Calculated properties

| Crystal | Space group | System | Theory | Remark | Result |
|---|---|---|---|---|---|
| one N2 molecule on defect-free suspended single-layer InSe | - | noncovalently adsorbed | HSE06-D3(BJ) on r2SCAN+rVV10 geometries | - | calculated gap between the filled and empty levels at Γ (in a periodic sheet of 64 atoms) 2.51 eV |
| a single Sn adatom at a B step (with a triangular microfacet) of Pd(111) | - | - | transition-state theory on PBEsol | the same calculation in r2SCAN+rVV10 missed its lab check on barriers; the program warned about an electronic state | rate per path of hopping on the terrace (25 °C) 1e+10 s⁻¹; rate per path of hopping on the terrace (100 °C) 2.9e+10 s⁻¹ |
| monoclinic hafnia | - | nearest-neighbor Cu_i–Ba_Hf pair, charge 0, spin 1/2, about C1 symmetry, nucleus: Ba with 7 O at 2.35 to 2.62 Å, part of the defect, 3.13 Å from the atom with the most spin | PBEsol on HSE06 geometries | the sign means little, as η is near 1 | quadrupole coupling eQVzz/h of ¹³⁷Ba -81.9 MHz |
| single O vacancy near where noncrystalline Al2O3 meets the (11-20) face of ZnO | - | site in the amorphous Al2O3 film, 4.2 Å off interface 2, CN = 3 (Al) | DFT-HSE06 | one site in one model | net spin moment (charge state 0) 0.00 μB; shortest distance across the vacancy, Al-Al (charge state 0) 2.88 Å |
| hexagonal gallium nitride | - | nearest-neighbor Li_i–Fe_Ga pair, charge +1, spin 5/2, about Cs symmetry, nucleus: Ga with 4 N at 1.94 to 1.95 Å, 3.2 Å from the atom with the most spin, mean of 2 alike | r2SCAN on HSE06 geometries | - | quadrupole coupling eQVzz/h of ⁶⁹Ga -2.67 MHz; net spin on the atom (in its Voronoi cell) 0.011 electrons |
| a Si dangling bond (backed by two Si and one O) with added NH2 near the interface of HfO2/SiO2 on Si(001) | - | 0.5 Å into the Si from interface 4, the lower (001) face of Si against SiO2 | DFT-HSE06 | one site in one model; its depth differs with its charge | net spin moment (charge state 0) 0.00 μB |
| diffusion of Ru in the plane of the coincidence interface of Rh(111) with Si-terminated 3C-SiC(111) | - | 4:3 surface unit cells, twist angle 30°, in-plane strain in SiC of 0.7% and 0.7% | DFT-PBEsol | the same calculation in r2SCAN missed its lab check; an idealized interface; not relaxed in its magnetic state | activation energy in the easiest direction minus the bulk's -0.66 eV; activation energy in the easiest direction minus the bulk's, plus the segregation energy -0.65 eV |
| Si(111), with one OH on each top Si atom | - | ordered monolayer of the aminosilane C16H37NSi (O-H* + R-SiMe2(NMe2) → O-SiMe2R* + HNMe2, R = dodecyl), 2.23 molecules/nm², 2 per cell | rev-vdW-DF2 | this kind of calculation missed its lab check; such tilts were far too large | mean tilt of the tails from the surface normal 63.5 degrees |
| wurtzite aluminum nitride | - | vanadium on the aluminum site, charge 0, spin 1, about C3v symmetry, nucleus: V with 4 N at 1.96 to 2.01 Å, part of the defect and with the most spin | r2SCAN on HSE06 geometries | transition-metal guests' couplings missed their lab check; the orbital term is left out, and may be large | isotropic ⁵¹V hyperfine coupling a -52.4 MHz; axial ⁵¹V hyperfine coupling b (A∥ = a + 2b) 11.8 MHz |
| iridium replacing one titanium atom 0.6 Å below the C54 TiSi2(131) surface terminated by silicon and titanium | - | a < b < c setting | rev-vdW-DF2 | this method missed its lab check on pure metals | substitution energy (Ir taken from solid Ir, Ti returned to solid Ti) -0.20 eV; segregation energy (from the like site 4.6 Å deep, negative if this site is favored) -0.73 eV |
| bare Ru(0001) | - | ordered monolayer of the sulfonic acid C6H6O3S (R-SO3H → RSO3* + ½ H2, R = phenyl), 3.97 molecules per nm², 2 per cell | rev-vdW-DF2 | not checked against measurements | reaction energy per molecule (from the uncoated surface and the gas, negative if favourable) -2.11 eV; reaction energy per area (from the uncoated surface and the gas, negative if favourable) -8.4 eV/nm²; work function of the uncoated surface 5.34 eV |
| hydroxylated hexagonal La2O3(0001) (10.0 OH nm⁻²) | - | reaction O-H* + AlMe3 → O-AlMe2* + CH4 (first ligand exchange), 1.20 nm² simulation cell | ωB97M-V//r2SCAN+rVV10 | r2SCAN+rVV10 missed its lab check on barriers | activation barrier (from the adsorbed state) 0.78 eV; transition-state energy (relative to the separated reactants) -1.52 eV |
| interstitial C at the coincidence interface of NiAl(110) with N-terminated wurtzite AlN(000-1) | - | one solute atom per 0.93 nm², matched at 8:11 surface cells, rotated by 12.4°, AlN strained by 3.7% and -2.7% | RPBE | not checked against measurements; an idealized interface, with no sites tried inside the AlN | segregation energy from an interstitial site in bulk NiAl (negative if bound) (most stable site) -1.62 eV |
| (001)-oriented polar orthorhombic Hf0.5Zr0.5O2 (space group Pca2_1) between short-circuited oxygen-terminated RuO2(100) electrodes | - | 8 cation planes thick, ordered alloy, rutile RuO2 strained to fit the film, abrupt single-domain model, polarization counted from cubic fluorite, with 1 O added for each outermost cation at its top interface | TASK on r2SCAN+rVV10 geometries | not checked against measurements; carriers spilled into the film in r2SCAN+rVV10, so barriers and fields reflect a pinned band edge, not the interface; sensitive to spin | difference between the polarities in the two interfaces' mean electron barrier (polarized up minus down) 1.58 eV |
| ionization equilibrium [Ru(NO3)2(H2O)4]⁺ ⇌ H⁺ + [Ru(NO3)2(OH)(H2O)3] in aqueous media | - | ligand, in any protonation state: nitrate | ωB97M-V/C-PCM//B3LYP-D4 with no outer waters and a literature proton hydration energy | the same calculation in ωB97M-V/SMD missed its lab check | pKa at 25 °C -6.8 |
| amorphous Ga2O3 | - | Ga atom (bonded to 5 O; 3.64 Å from the defect) at interstitial H (charge -1; as a hydroxyl; nearest metals Ga at 2.4 Å, Ga at 2.6 Å, Ga at 3.0 Å, Ga at 3.4 Å and Ga at 3.4 Å) | DFT-r2SCAN | not checked against measurements; a learned potential made the glass; metals trap two of the electrons; includes a lasting rearrangement of the glass; without the cell's charged background, about 0.2 eV higher per unit of positive charge; with the core hole its sign may differ | initial-state Ga 1s binding-energy shift (relative to its element's mean in the defect-free film) 0.00 eV; initial-state Ga 1s binding-energy shift (relative to the same atom without the defect) 0.14 eV |
| gas-phase reaction Ir(iPr-amd)(chd) + NH3 → Ir(NH2)(chd) + HiPr-amd | - | chd: 1,3-cyclohexadiene, iPr-amd: N,N'-diisopropylacetamidinato | transition-state theory on ωB97M-V | not checked against measurements; the saddle lies below the separated products; the barrier from the reactants' complex may be much higher | log10 of the rate per molecule in s⁻¹ under 100 Pa of the co-reactant (200 °C) -1.7; log10 of the rate per molecule in s⁻¹ under 100 Pa of the co-reactant (300 °C) -1.1; log10 of the rate per molecule in s⁻¹ under 100 Pa of the co-reactant (400 °C) -0.6 |
| cubic SrTiO3 (Pm-3m) with Cl at 4.17% of the O positions and a dopant density of 2.1 × 10²¹ /cm³ | - | neutral dopants in a periodic supercell, undoped r2SCAN lattice parameters, without SOC | HSE06 on r2SCAN geometries | this method missed its lab check; forms that distort the whole host were lower | optical effective mass of the electrons 0.700 m_e; unscreened plasma energy 2.03 eV |
| gaseous Zr(SiMe3)(OMe)3 | - | name: trimethoxo(trimethylsilyl)zirconium | G0W0@ωB97X-D3(BJ)//ωB97X-D3(BJ) | not checked against measurements | binding energy of occupied level 1 (counted from the highest, with levels of like energy grouped) 7.6 eV; binding energy of occupied level 2 (counted from the highest, with levels of like energy grouped) 10.2 eV; binding energy of occupied level 3 (counted from the highest, with levels of like energy grouped) 10.3 eV; binding energy of occupied level 4 (counted from the highest, with levels of like energy grouped) 10.7 eV; binding energy of occupied level 5 (counted from the highest, with levels of like energy grouped) 11.1 eV; binding energy of occupied level 6 (counted from the highest, with levels of like energy grouped) 13.1 eV |
| Ge(111), with one H on each top Ge atom, after adsorbing 7.2 O per nm² | - | reaction 1/2 O2(g) → O(surface), 1.25 nm² cell | r2SCAN+rVV10 | this method missed its lab check on metals | mean reaction energy (from zero up to this coverage) -2.58 eV; mean reaction energy (from 2.4 per nm² up to this coverage) -2.59 eV |
| indium nitride (InN) | No. 186 | B4 structure, fully relaxed (pure) shear in the (10-10)[-12-10] system | DFT-r2SCAN | - | true shear stress (at 21% shear strain) 8.87 GPa; true shear stress (at 24.5% shear strain) 9.08 GPa; true shear stress (at 26.2% shear strain) 9.00 GPa; true shear stress (at 28% shear strain) 8.68 GPa |
| Si2H6* → SiH3SiH2* + H* on Co/Si-terminated CoSi(100) with 1.9 Cp/nm² preadsorbed | - | periodic surface cell of 1.56 square nanometres | r2SCAN+rVV10//rev-vdW-DF2 | not checked against measurements; it may split as it lands; the slab's lower magnetic state isn't used | reaction energy (each species adsorbed separately) -0.56 eV |
| amorphous In-Ga-Zn-O (In:Ga:Zn = 2:1:3) | - | O atom (bonded to 4 Zn; 2.40 Å from the defect) at interstitial H (charge -1; as H on metal; nearest metals Zn at 1.6 Å, In at 1.9 Å, Zn at 2.4 Å, Zn at 2.5 Å and Ga at 2.9 Å) | DFT-r2SCAN | such values missed their lab check; a learned potential made the glass; usually not the lowest form at this charge | quadrupole coupling C_Q of ¹⁷O -3.16 MHz; field-gradient asymmetry η 0.17 |
| decomposition step of surface-bound cyclic CH2CH2CH2CH2CH2CH to cyclic CH2CH2CH2CH2CHCH plus adsorbed H on Si/Ti-terminated Ti5Si3(0001) | - | - | RPBE//rev-vdW-DF2 | the program warned about an electronic state | activation barrier from the adsorbed reactant 1.07 eV |
| indium aluminum phosphide (InAlP2) | No. 115 | point defect Mo_i | DFT-r2SCAN | the spin is unsure; a lower state may be missing | unpaired electrons (charge +3) 3; unpaired electrons (charge +2) 2; unpaired electrons (charge +1) 1; unpaired electrons (charge 0) 0.0; local moment on the Mo atom (charge +3, in its PAW sphere) 2.23 μB; local moment on the Mo atom (charge +2, in its PAW sphere) 1.49 μB |
| V_O–F complex near the o-Hf0.5Zr0.5O2(100)/a-SiO2 interface | - | in orthorhombic Hf0.5Zr0.5O2, 5.9 Å from interface 1 | DFT-HSE06 | one site in one model | net spin moment (charge state 0) 1 μB; length of the F atom's shortest bond, to Zr (charge state 0) 2.183 Å; intrinsic atomic orbital (IAO) charge of the F atom (charge state 0) -0.51 e; largest Hirshfeld spin of one atom, on Zr (charge state 0) 0.33 μB |
| 4H-silicon carbide | - | nearest-neighbor O_i–Sc_Si pair, most favourable atomic arrangement for each defect charge | DD-r2SCAN | the spin is unsure; not checked against measurements | transition level above valence band (+1/0) 0.47 eV; pressure coefficient of the transition level's height above the valence band (+1/0) 6 meV/GPa; pressure coefficient of the transition level's depth below the conduction band (+1/0) -3 meV/GPa |
| borosilicate glass (BSG) with 4 B atoms per 15 Si atoms (Si30B8O72 cell) | - | one N2 molecule, at one cell's bottleneck, in a ring of 6 Si, 2 B and 8 O atoms, centred 1.99 Å from the nearest atom of the undisturbed glass, closest contact N to O 2.64 Å | PBE0-D3(BJ) on r2SCAN+rVV10 geometries | not checked against measurements; the glass is a bond-switching model | barrier to permeation (highest point of the easiest path through the glass, relative to the free gas) 0.83 eV; barrier to diffusion (highest point of the easiest path through the glass, relative to the lowest site) 1.13 eV |
| Y-doped anatase TiO2 with 2 Y substituting for Ti and 1 oxygen vacancy per 24 formula units | - | lowest-energy arrangement found, σ = 0, space group Pm, anatase reference axes with a ≤ b, monodomain at 0 K, constant strain | DFT-PBEsol | the same calculation in r2SCAN+rVV10 missed its lab check; seems to include a switch that may be irreversible; the cell is polar, so this may be a frozen ferroelectric's response | permittivity between fields of ±1 MV/cm (along b) 95.8; polarization induced by 1 MV/cm (along b, in the stiffer sense) 4.78 μC/cm²; energy density stored at 1 MV/cm (along b, in the stiffer sense) 2.34 J/cm³; polarization induced by 1 MV/cm (along b, in the softer sense) 12.00 μC/cm²; energy density stored at 1 MV/cm (along b, in the softer sense) 2.65 J/cm³ |
| the third transition state in the aqueous cleavage of the Si-H bond of SiF3-H by HF2⁻ with NH4⁺ | - | 3 further explicit waters, etchant at 1 mol/L, its parts already together, associative path; at this point: Si-O breaks and H transfer | B3LYP-D4/C-PCM | - | Si-H distance (bond to the leaving group) 1.468 Å; magnitude of the imaginary frequency 72 cm-1 |
| interstitial oxygen in amorphous indium gallium zinc oxide (In:Ga:Zn = 1:2:1) | - | charge state q = -1, O with Ga neighbors at 1.88 Å, 1.90 Å and 1.96 Å | DFT-r2SCAN | a learned potential made the glass | Bader charge of that O -1.27 e |
| rhenium interstitial in amorphous Cu50Ta50 | - | relaxation started from the biggest holes in the network, averaged over sites | RPBE on r2SCAN geometries | not checked against measurements; a learned potential made the glass | solution energy (against bulk Re) 0.72 eV |